Calculated properties

crystal & case & method & remark & result \\
\hline
missing Si atom near the interface of SiO$_2$ with Si(001) (model 3) & 7.6 Å into Si from interface 1, 4-fold Si-coordinated site & HISS & one site in one model; the same calculation in HSE06 missed its lab check & transition level above valence band of Si (+1/0) 0.45 eV; transition level above valence band of Si (0/-1) 0.84 eV; transition level above valence band of Si (-1/-2) 1.30 eV \\
a-HfO$_2$-coated a-In$_3$GaZn$_2$O$_8$ & O atom (bonded to 1 H at 1.05 Å, 1 Ga at 1.87 Å and 1 In at 2.14 Å; bonded to the added H; 5.9 Å into the amorphous In3GaZn2O8 from the interface) at interstitial H (charge +1; 6.2 Å into the amorphous In3GaZn2O8 from the interface) in a stack & HSE06 ΔSCF & atoms' shifts narrowly missed their lab check; one small model of the interface & core-level O 1s binding-energy shift (relative to the same atom without the defect) 1.28 eV \\
a-InGaZnO$_4$ (6.9 OH/nm²) & C atom (in C2H6GaO; bonded to 2 H, C and Ga) of the adsorbed product of the step O-GaEt2* + H2O → O-GaEt(OH)* + C2H6 (earlier: GaEt3 binds at O-H and loses Et as C2H6), adsorbed at an areal density of 0.86/nm² & PBEsol ΔSCF on r²SCAN+rVV10 geometries & not checked against measurements; one small patch, and a learned potential made the glass; the surface is metastable, as it has a lower form; the product may have lower forms & core-level C 1s binding-energy shift (relative to C bonded to 2 H, C and Ga in gaseous GaEt3) -0.70 eV \\
clean (111)B surface of InAs with 2×2 reconstruction & neutral Ga atom on In's site, surface cell area 1.92 nm² & RPBE//r²SCAN+rVV10 & r2SCAN+rVV10 missed its lab check & segregation energy from the sixth atomic layer to the second atomic layer (negative if favourable) -0.15 eV; segregation energy from the sixth atomic layer to the fourth atomic layer (negative if favourable) 0.06 eV \\
hydroxylated α-cristobalite SiO$_2$(101) (single silanols, 4.9 OH/nm²) & reaction O-InMe2* + glycol → O-InMe(OCH2CH2OH)* + CH4 (co-reactant's ligand exchange; following O-H* + InMe3 → O-InMe2* + CH4; the grafted In is bonded to one O and one OH of the surface), 1.63 nm² surface cell & transition-state theory on rev-vdW-DF2//r²SCAN+rVV10 & r2SCAN+rVV10 missed its lab check on barriers & log10 of the rate constant of crossing the barrier in s⁻¹ (from the adsorbed state, 100 °C) -2.0; log10 of the rate constant of crossing the barrier in s⁻¹ (from the adsorbed state, 200 °C) 1.0; log10 of the rate constant of crossing the barrier in s⁻¹ (from the adsorbed state, 300 °C) 2.9; log10 of the rate constant of crossing the barrier in s⁻¹ (from the adsorbed state, 400 °C) 4.3 \\
interstitial O atom close to the interface of a-Al$_2$O$_3$ with bixbyite-type In$_2$O$_3$(001) & 0.0 Å into the amorphous Al2O3 from interface 2, bonded to 2 Al + 1 O at charge +2, bonded to 4 In at charge -2, Fermi level at the VBM of bixbyite In2O3, against O2 molecules & r2SCAN & one site in one model; the defect moves or rebonds away from this site; not checked against measurements & formation energy (charge -2) 4.81 eV \\
excess Re atom in non-crystalline Ir$_{45}$Ta$_{55}$ & largest-void insertion with ionic relaxation, mean of the per-site values & PBEsol on r²SCAN geometries & not checked against measurements; a learned potential made the glass & solution energy (against bulk Re) 0.48 eV; solution energy at the easiest hop's saddle (against bulk Re) 2.06 eV \\
In-Zn-O in the amorphous phase (In:Zn at. ratio 5:1) & O atom (bonded to 3 In at 2.04 to 2.28 Å), undefected host, quenched structure no. 6 & r2SCAN & such values missed their lab check; a learned potential made the glass & quadrupole coupling C_Q of ¹⁷O 4.94 MHz; field-gradient asymmetry η 0.43 \\
Si$_{0.5}$Ge$_{0.5}$(100)-(2×1) with the single dangling bond of every dimer atom passivated by H & band of the antisymmetric deformation of CH3 bonded to N (the lower in wavenumber of 2 such; 2 modes per cell) at the reacting site after the step Si-H* + Hf(NEtMe)4 → Si-Hf(NEtMe)3* + HNEtMe, 1.2 nm² supercell & PBEsol & not checked against measurements; one random arrangement of the alloy; the product may have lower forms; rough, from few k-points & infrared intensity (per cell, summed over both in-plane directions) 28 km/mol \\
[WOF$_4$(OH)]⁻/[WOF$_4$(OH)]²⁻ redox couple in water & - & ωB97M-V/SMD//B3LYP-D4 with 12 explicit outer waters & the method's mean absolute error on like measurements is 0.19 V & standard reduction potential vs SHE -0.15 V \\
the reaction SiH2I2* → SiHI2* + H* on Si-terminated tetragonal MoSi2(112) precovered with 14.5 F per nm² & 1.24 nm² cell & r²SCAN+rVV10//rev-vdW-DF2 & the same calculation in rev-vdW-DF2 missed its lab check on clean surfaces' barriers; the surface itself rearranges; an adsorbed state may be short-lived; the layer has a lower arrangement that the search missed; the layer rearranges into a higher form than its reference, and a lower one may exist; may include a further rebuilding of the surface & activation barrier from the adsorbed reactant 1.22 eV \\
ferroelectric orthorhombic (Pca2_1) Hf$_{0.5}$Zr$_{0.5}$O$_2$(111) sandwiched between short-circuited Pt(111) electrodes & 6 cation planes thick, ordered alloy, fcc Pt strained to fit the film, abrupt single-domain model, polarization counted from cubic fluorite, with 1/2 O added and 1/2 H added for each outermost cation at its top interface, polarized away from the top interface & r²SCAN+rVV10 & not checked against measurements; an electrode reconstructed & out-of-plane zero-field polarization of the structure in the film's middle (counted from cubic fluorite) 25.1 μC/cm²; electric displacement field in the film's middle 23.3 μC/cm²; out-of-plane strain in the film's middle (relative to the bulk at the same in-plane lattice) 0.1 % \\